Calculated properties

tetragonal Cu2MnSiS4(1 0 0) surface (I-42m), 5.3 Å thick film; HISS; magnetic moment: 0.62 μB per atom
HfFeRhAl, (110) slab, ~9 Å thick, outermost Al replaced by Tl; HSE12; magnetic moment: 0.26 μB per atom